{"formula": "a free-standing (-111) film of 2 cation layers cut from monoclinic (P21/c) ZrO2", "case": "with 4 × (O replaced by 2 F) on each face per 44 Å² cell", "xc": "LDA on r2SCAN+rVV10 geometries", "remark": "not checked against measurements; it may have no barrier to the lower form; only metastable", "surface energy σ (mean of both faces, relative to the crystal and free HF and H2O at 0 K) [J m-2]": -1.15, "ΔE vs. bulk m-phase (P21/c) and free HF and H₂O at 0 K [meV per cation]": -793.6, "energy of the exchange reaction between the bare film and HF, evolving H₂O, per O replaced by 2 F (negative if exothermic) [eV]": -1.671, "size of the vacuum-level shift from one face to the other [eV]": 0.05}
{"formula": "slab model of the monoclinic HfO₂ (001) surface (P21/c, free-standing, 6 cation layers)", "case": "each face with 2 O exchanged for NH per 26 Å²", "xc": "r2SCAN on r2SCAN+rVV10 geometries", "remark": "not checked against measurements", "surface energy σ (mean of both faces, relative to the crystal and free NH3 and H2O at 0 K) [J m-2]": 3.05, "ΔE vs. bulk m-phase (P21/c) and free NH₃ and H₂O at 0 K [meV per cation]": 837.6, "formation energy per NH replacing one O of the pristine slab, using NH₃ and producing H₂O (negative if favorable) [eV]": 1.059}
{"formula": "a free-standing (011) film of 12 cation layers cut from monoclinic (P21/c) Hf0.5Zr0.5O2", "case": "Hf and Zr in alternate planes, bare", "xc": "r2SCAN+rVV10", "remark": "not checked against measurements", "surface energy σ (mean of both faces) [J m-2]": 1.89, "relative energy ΔE referenced to monoclinic P21/c bulk [meV per cation]": 369.4, "size of the vacuum-level shift from one face to the other [eV]": 0.02}